DFT results

| compound | system | theory | remark | log10 of the rate in s⁻¹ per unoccupied site for gas-phase reactant at 1 Torr crossing the barrier at 400 °C | log10 of the rate in s⁻¹ per unoccupied site for gas-phase reactant at 1 Torr crossing the barrier at 600 °C | log10 of the rate in s⁻¹ per unoccupied site for gas-phase reactant at 1 Torr crossing the barrier at 800 °C | log10 of the rate in s⁻¹ per unoccupied site for gas-phase reactant at 1 Torr crossing the barrier at 1000 °C | lg(k/s⁻¹), adsorbed state → TS, at 400 °C | lg(k/s⁻¹), adsorbed state → TS, at 600 °C |
|---|---|---|---|---|---|---|---|---|---|
| H-terminated Si(001)-(2×1) with rebonded SB steps | reaction SiCl4(g) + H* → SiCl3* + HCl(g) (exchange with a surface group; the two bonds swap partners) at a surface Si atom that is rebonded to a step, 4.73 nm² cell | transition-state theory on rev-vdW-DF2//r2SCAN+rVV10 | not checked against measurements; a lower path may exist | -8.3 | -5.6 | -4.0 | -2.8 | 0.2 | 3.2 |